Simulation summary

Calculations on P substituting for Si complexed with Sc substituting for Si in 4H-silicon carbide (4H polytype, charge 0, C1 symmetry, atom: the defect's P, with 4 C as neighbours) with DFT (r2SCAN) yield an on-site force constant (stiffest axis, with all other atoms held) of 35.3 eV/Å², an on-site force constant (middle axis, with all other atoms held) of 29.5 eV/Å² and an on-site force constant (softest axis, with all other atoms held) of 28.4 eV/Å².